Computed values

We ran r2SCAN-D4//PBE0-D3(BJ) on the gas-phase reaction Rh(MeCp)(chd) + NH3 → Rh(NH2)(chd) + MeCpH (chd: 1,3-cyclohexadiene) (remark: not checked against measurements; the saddle lies below the separated products; the barrier from the reactants' complex may be much higher) and found that its activation enthalpy at 298 K (one step, from separated reactants) is 131.2 kJ/mol. We ran PBE0-D3(BJ)//ωB97M-V on the gas-phase reaction Mo(NtBu)2(NMe2)2 + SiH4 → Mo(NtBu)2H(NMe2) + SiH3(NMe2) (remark: not checked against measurements; a lower saddle may have been missed) and found that its activation enthalpy at 298 K (one step, from separated reactants) is 34.2 kJ/mol. When the gas-phase protolysis WH2Cp2 + HCl → WHCp2Cl + H2 is calculated with PW6B95-D3(BJ)//ωB97X-D3(BJ) (remark: the same calculation in ωB97M-V missed its lab check on activation energies), the activation enthalpy at 298 K (from separated reactants, singlet path) is 104.5 kJ/mol. When the gas-phase reaction SiI3OH → SiI2O + HI is calculated with rev-vdW-DF2//PBE0-D3(BJ) (remark: the same calculation in ωB97M-V missed its lab check on main-group barriers; the saddle lies below the separated products), the activation enthalpy at 298 K (one step) is 191.1 kJ/mol. We ran ωB97M-V//PBE0-D3(BJ) on the gas-phase reaction TeH(NEtMe) → TeH(NHMe) + C2H4 (remark: not checked against measurements) and found that its activation enthalpy at 298 K (one step) is 275.9 kJ/mol, its Gibbs energy of activation at 298 K and 1 bar (one step) is 275 kJ/mol, its Gibbs energy of activation at 500 K and 1 bar (one step) is 275 kJ/mol and its Gibbs energy of activation at 700 K and 1 bar (one step) is 274 kJ/mol. When the gas-phase reaction SiH3(NHiPr) → SiH2 + iPrNH2 is calculated with ωB97M-V//PBE0-D3(BJ) (remark: not checked against measurements), the activation enthalpy at 298 K (one step) is 285.9 kJ/mol, the Gibbs energy of activation at 298 K and 1 bar (one step) is 288 kJ/mol, the Gibbs energy of activation at 500 K and 1 bar (one step) is 289 kJ/mol and the Gibbs energy of activation at 700 K and 1 bar (one step) is 290 kJ/mol. When the gas-phase reaction GaH2(NHMe) → GaH + MeNH2 is calculated with PBE0-D3(BJ) (remark: not checked against measurements), the activation enthalpy at 298 K (one step) is 246.5 kJ/mol and the activation entropy at 298 K and 1 bar (one step) is 3 J/(mol K). We ran PBE0-D3(BJ) on the gas-phase reaction GeCl3(OEt) → GeCl3(OH) + C2H4 (remark: not checked against measurements) and found that its activation enthalpy at 298 K (one step) is 240.0 kJ/mol and its activation entropy at 298 K and 1 bar (one step) is 10 J/(mol K). We ran RPBE//PBE0-D3(BJ) on the gas-phase reaction Si(CH3)3(N(CH3)2) → Si(CH2)(CH3)(N(CH3)2) + CH4 (remark: the same calculation in ωB97M-V missed its lab check on main-group barriers) and found that its activation enthalpy at 298 K (one step) is 315.9 kJ/mol. When the gas-phase reaction GaMe2(OiPr) + HF → GaMeF(OiPr) + CH4 is calculated with PBE0-D3(BJ) (remark: not checked against measurements; the barrier from the reactants' complex may be much higher), the activation enthalpy at 298 K (one step, from separated reactants) is 25.3 kJ/mol and the activation entropy at 298 K and 1 bar (one step, from separated reactants) is -149 J/(mol K). We ran r2SCAN-D4//PBE0-D3(BJ) on the gas-phase reaction SbF3 + NH3 → SbF2(NH2) + HF (remark: not checked against measurements; the saddle lies below the separated products; the barrier from the reactants' complex may be much higher) and found that its activation enthalpy at 298 K (one step, from separated reactants) is 22.0 kJ/mol. We ran r2SCAN-D4//PBE0-D3(BJ) on the gas-phase reaction SiMe3(OEt) → SiMe3(OH) + C2H4 (remark: not checked against measurements) and found that its activation enthalpy at 298 K (one step) is 248.5 kJ/mol. When the gas-phase silylation NbBr5 + SiH4 → Nb(SiH3)Br4 + HBr is calculated with r2SCAN-D4//ωB97X-D3(BJ) (remark: not checked against measurements), the activation enthalpy at 298 K (from separated reactants, singlet path) is 109.2 kJ/mol. When the gas-phase reaction BH2N(C(CH3)(NCH(CH3)2))(CH(CH3)2) → CH3CH(CH3)NC(CH3)NC(CH3)CH3 + BH3 is calculated with optB88-vdW//PBE0-D3(BJ) (remark: the same calculation in ωB97M-V missed its lab check on main-group barriers; the saddle lies below the separated products), the activation enthalpy at 298 K (one step) is 100.3 kJ/mol. When the gas-phase reaction Rh(cod)Cp → Rh(cyclo[CH2CH2CHCHCH2CHCHCH]) + CpH (cod: 1,5-cyclooctadiene) is calculated with PBE0-D3(BJ) (remark: the same calculation in ωB97M-V missed its lab check on main-group barriers; the saddle lies below the separated products), the activation enthalpy at 298 K (one step) is 329.6 kJ/mol and the activation entropy at 298 K and 1 bar (one step) is -5 J/(mol K). We ran PBE0-D3(BJ) on the gas-phase reaction VO(OiPr)3 + NH3 → VO(NH2)(OiPr)2 + iPrOH (remark: not checked against measurements; the barrier from the reactants' complex may be much higher) and found that its activation enthalpy at 298 K (one step, from separated reactants) is 75.1 kJ/mol and its activation entropy at 298 K and 1 bar (one step, from separated reactants) is -144 J/(mol K). When the gas-phase reaction NH3 + cyclo[NHSiH2NHSiH2] → NH2SiH2NHSiH2NH2 (second reactant: a molecular model of a silazane ring of two Si; surface modeled: silicon nitride) is calculated with PW6B95-D3(BJ)//ωB97X-D3(BJ) (remark: not checked against measurements; a structure keeps a stray imaginary mode), the activation enthalpy at 298 K (from separated reactants, singlet path) is 62.5 kJ/mol. When the gas-phase oxidative addition of CH4 to RhCl(CO) to form RhH(CH3)Cl(CO) is calculated with CCSD(T)//ωB97X-D3(BJ) (remark: the same calculation in ωB97M-V missed its lab check on activation energies; its basis overbinds saddles with such heavy atoms, so the barrier is probably too low), the activation enthalpy at 298 K (from separated reactants, singlet path) is -19.2 kJ/mol. When the gas-phase ligand exchange GeCl4 + Al(N(CH3)2)3 → GeCl3N(CH3)2 + Al(N(CH3)2)2Cl is calculated with PBE0-D3(BJ)//ωB97X-D3(BJ) (remark: not checked against measurements), the activation enthalpy at 298 K (from separated reactants, singlet path) is -5.2 kJ/mol. We ran CCSD(T)//ωB97X-D3(BJ) on the vapor-phase conversion of BCl3 and SiH3 into BCl2 and SiH3Cl by an abstraction mechanism (remark: the same calculation in ωB97M-V missed its lab check on activation energies) and found that its activation enthalpy at 298 K (from separated reactants, doublet path) is 51.8 kJ/mol. We ran r2SCAN+rVV10//PBE0-D3(BJ) on the gas-phase reaction cyclo[CH2CH2CH2CH2CHCH] → chd + H2 (chd: 1,3-cyclohexadiene) (remark: the same calculation in ωB97M-V missed its lab check on main-group barriers) and found that its activation enthalpy at 298 K (one step) is 229.9 kJ/mol. When the gas-phase reaction P(OEt)3 + H2O → P(OH)(OEt)2 + EtOH is calculated with PBE0-D3(BJ) (remark: not checked against measurements; the barrier from the reactants' complex may be much higher), the activation enthalpy at 298 K (one step, from separated reactants) is 149.8 kJ/mol and the activation entropy at 298 K and 1 bar (one step, from separated reactants) is -163 J/(mol K). We ran ωB97M(2)//PBE0-D3(BJ) on the gas-phase reaction Sn(NEt2)4 + H2O → Sn(NEt2)3(OH) + HNEt2 (remark: not checked against measurements; the barrier from the reactants' complex may be much higher) and found that its activation enthalpy at 298 K (one step, from separated reactants) is 5.1 kJ/mol. When the gas-phase reaction Al(vinyl)3 → AlH(vinyl)2 + C2H2 is calculated with r2SCAN-D4//PBE0-D3(BJ) (remark: not checked against measurements; the saddle lies below the separated products), the activation enthalpy at 298 K (one step) is 185.6 kJ/mol. When the gas-phase silylation Ru(C2H5)Cp(CO)2 + SiHCl3 → Ru(SiCl3)Cp(CO)2 + C2H6 is calculated with PW6B95-D3(BJ)//ωB97X-D3(BJ) (remark: not checked against measurements; part of the path wasn't followed, so the barrier may be higher), the activation enthalpy at 298 K (from separated reactants, singlet path) is 145.0 kJ/mol. When the gas-phase oxidative addition Rh(acac)(cod) + HI → RhH(acac)(cod)I (acac: acetylacetonate, cod: 1,5-cyclooctadiene) is calculated with ωB97M-V//ωB97X-D3(BJ) (remark: this method missed its lab check on activation energies), the activation enthalpy at 298 K (from separated reactants, singlet path) is 12.6 kJ/mol. We ran PW6B95-D3(BJ)//ωB97X-D3(BJ) on the protolytic cleavage of a ligand from Rh(CH2CHCH2)3 by CH3CH(CH3)OH yielding Rh(CH3CH(CH3)O)(CH2CHCH2)2 and CH3CHCH2 in the gas phase (remark: the same calculation in ωB97M-V missed its lab check on activation energies; the saddle lies below the separated products) and found that its activation enthalpy at 298 K (from separated reactants, singlet path) is 53.1 kJ/mol. We ran PW6B95-D3(BJ)//ωB97X-D3(BJ) on the gas-phase reaction Si(CH3)2(N(CH3)2)2 + SiH3OH → Si(CH3)2(OSiH3)(N(CH3)2) + HN(CH3)2 (second reactant: a molecular model of a lone silanol, in its smallest model; surface modeled: silica) (remark: not checked against measurements; part of the path wasn't followed, so the barrier may be higher) and found that its activation enthalpy at 298 K (from separated reactants, singlet path) is 42.6 kJ/mol. We ran ωB97M-V//ωB97X-D3(BJ) on the gas-phase protolysis SiH2Cl2 + CH3CH(CH3)OH → SiHCl2OCH(CH3)2 + H2 (remark: this method missed its lab check on activation energies) and found that its activation enthalpy at 298 K (from separated reactants, singlet path) is 101.2 kJ/mol. When the gas-phase abstraction WH2Cp2 + Cl → WHCp2 + HCl is calculated with ωB97M-V//ωB97X-D3(BJ) (remark: this method missed its lab check on activation energies; the saddle lies below the separated products; strong spin-orbit coupling is left out), the activation enthalpy at 298 K (from separated reactants, doublet path) is -130.0 kJ/mol. We ran r2SCAN-D4//PBE0-D3(BJ) on the gas-phase reaction Be(OEt)2 → Be(OH)(OEt) + C2H4 (remark: not checked against measurements) and found that its activation enthalpy at 298 K (one step) is 252.5 kJ/mol. When the gas-phase reaction Si(CH3)3(N(CH3)2) + Si(OOH)(OSiH3)3 → Si(CH3)3(OOSi(OSiH3)3) + HN(CH3)2 (second reactant: a molecular model of a hydroperoxide; surface modeled: silica) is calculated with PW6B95-D3(BJ)//ωB97X-D3(BJ) (remark: not checked against measurements; part of the path wasn't followed, so the barrier may be higher), the activation enthalpy at 298 K (from separated reactants, singlet path) is -9.4 kJ/mol.